4H-SiC (space group P6_3mc), Hg substituting for Si, 4H polytype, charge -1, spin 1/2, on the hexagonal site of Si, about C1 symmetry, nucleus: C with 4 Si at 1.88 to 1.89 Å, 2.87 Å from the atom with the most spin / r²SCAN on HSE06 geometries / site spin magnetisation (Voronoi-cell integration): 0.070 electrons
MoSi2 (space group I4/mmm), interstitial Fe (Fe(i)) diffusion / r2SCAN meta-GGA / magnetic moment of Fe at the transition state: 1.61 Bohr magnetons / transition-state relaxation volume: 20.0 Å^3 / d_min(Fe-Si) at the TS: 1.98 angstrom / d_min(Fe-Mo) at the TS: 2.18 angstrom
conversion of surface-bound HCOOH to surface-bound CHOH and one O adatom on Ir(111) with acac preadsorbed at an areal density of 3.1 nm⁻², 1.61 nm² cell, acac: acetylacetonate / rev-vdW-DF2 (remark: the layer has a lower arrangement that the search missed; counts from the reactant's rearranged layer; the top may be too high, as its layer is in a higher form than the reactant's; the search may have missed a lower arrangement of the layer) / stretched O-C bond length in the TS geometry (bond breaking): 2.14 angstrom / magnitude of the imaginary frequency at the transition state in the rigid-slab approximation: 276 cm-1 / q_Bader(ads) at the TS: -0.68 e / E_ZPE(TS) − E_ZPE(IS): -0.04 eV
gaseous HfCl4, name: hafnium tetrachloride / binary-encounter-Bethe (BEB) theory on G0W0 levels//ωB97X-D3(BJ) (remark: not checked against measurements) / electron-impact TICS at 200 eV: 12.6 Å² / electron-impact TICS at 500 eV: 7.26 Å² / electron-impact TICS at 1000 eV: 4.36 Å²
O_i in a-In-Ga-Zn-O (In:Ga:Zn = 1:3:6), at a site where it rests at charge 0 as a peroxide ion, with O bonded to Ga at 1.92 Å, Zn at 2.02 Å, and O bonded to Zn at 2.05 Å, Zn at 2.06 Å, In at 2.65 Å, Fermi level at the conduction band minimum, against ½O2 / DD-PBE0 (remark: a learned potential made the glass; not checked against measurements, and a related check on crystals missed; one site in one model; a lower form exists) / formation energy of the defect in the -2 charge state: -2.10 eV
amorphous In-Ga-Zn oxide (In:Ga:Zn = 10:1:1), O atom (bonded to 3 In at 2.05 to 2.16 Å), defect-free, quenched sample 5 / r²SCAN with semicore states (remark: such values missed their lab check; a learned potential made the glass) / NQCC C_Q for ¹⁷O: 4.78 MHz
Ni(tmeda) adsorbed on Al-terminated NiAl(100), tmeda: tetramethylethylenediamine / optB88-vdW//rev-vdW-DF2 (remark: the same calculation in rev-vdW-DF2 missed its lab check) / formation energy referenced to solid Ni and gas-phase CH4, NH3 and H2: 3.37 eV
elementary step CH3OH* → CH2OH* + H* on (CH3)3CN-covered Mo(110) with 2.9 preadsorbed (CH3)3CN per nm², surface cell area 1.75 nm² / RPBE//rev-vdW-DF2 (remark: the clean surface's cell may differ in width) / ΔETS relative to the clean surface (gas-phase reference for both): 0.82 eV
aqueous cleavage of the Si-Sb bond of SiF3-SbH2 (a cluster model of antimony-doped silicon) by HF, associative alternative to the lowest reaction path identified, at 1 M etchant with 3 more explicit waters / DLPNO-CCSD(T)/CBS//B3LYP-D4 plus ωB97M-V/SMD solvation (remark: this method missed its lab check) / largest free energy barrier at 25 °C measured from the reactants or any preceding minimum: 79.3 kJ mol⁻¹
TiRu (space group Pm-3m), vacancy-assisted Ag migration, on the Ru sublattice, in a pair with one Ru vacancy / r2SCAN meta-GGA (remark: this method missed its lab check; an upper bound) / Q at fixed vacancy concentration: 3.90 eV
Si(111) surface with H termination, reaction Si(SiH3)4(g) + H* → Si(SiH3)3* + SiH4(g) (exchange with a surface group; the two bonds swap partners) at a surface Si atom, 1.15 nm² surface cell / RPBE//r²SCAN+rVV10 (remark: not checked against measurements) / activation energy from the adsorbed state: 3.40 eV / energy of the transition state above the separated reactants: 3.68 eV / backward barrier, largest climb from a minimum to a saddle: 3.02 eV / overall energy barrier including desorption (largest rise from any state to a later one): 3.68 eV
amorphous Ga-Zn oxide (Ga:Zn = 2:1), O atom (bonded to 3 Ga; 2.43 Å from the defect) at an O vacancy holding two H (charge 0; as two H on metals; the missing O was bonded to 2 Ga and 2 Zn; nearest metals Zn at 1.7 Å, Ga at 2.0 Å, Ga at 2.2 Å, Zn at 2.4 Å and Zn at 3.5 Å) / LAK on r²SCAN geometries (remark: such values missed their lab check; a learned potential made the glass) / NQCC C_Q for ¹⁷O: 5.32 MHz
α-cristobalite SiO2(101) slab with 4.9 single Si–OH groups per square nanometer of surface, reaction Sn-O-H* + AlMe3 → Sn-O-AlMe2* + CH4 (next cycle's ligand exchange; following O-H* + SnCl4 → O-SnCl3* + HCl and then O-SnCl3* + H2O → O-SnCl2(OH)* + HCl and then O-SnCl2(OH)* + H2O → O-SnCl(OH)2* + HCl and then O-SnCl(OH)2* + H2O → O-Sn(OH)3* + HCl; the grafted Sn is bonded to one O and one OH of the surface), 1.63 nm² supercell / r²SCAN+rVV10 (remark: the starting surface has a lower form; charges from the smooth valence density) / q_Bader(reacting O) at the TS: -1.19 e / q_Bader(reacting H) at the TS: 0.45 e / q_Bader(reacting Al) at the TS: 2.33 e / q_Bader(reacting C) at the TS: -0.59 e
amorphous Ga-Zn-O with Ga:Zn = 1:5, Zn atom (bonded to 4 O at 1.92 to 2.06 Å), quenched structure 5, no defects / LAK on r²SCAN geometries (remark: such values missed their lab check; a learned potential made the glass; the sign means little, as η is near 1) / ⁶⁷Zn NQCC (C_Q): 26.7 MHz
(111)-oriented SrF2 surface, reaction Sr* + F* + Ga(NMe2)3(g) → Sr(NMe2)* + GaF(NMe2)2(g) at a top Sr atom (originally bonded to 7 F), 1.29 nm² surface cell / ωB97M-V//r²SCAN+rVV10 (remark: not checked against measurements) / ligand uptake energy (negative = exothermic): 1.52 eV
adsorbed B2H6 on bare Cu(100), adsorbed without dissociation, 0.99/nm² / r²SCAN+rVV10 (remark: this method missed its lab check) / E_ads (negative for stable adsorption): -0.44 eV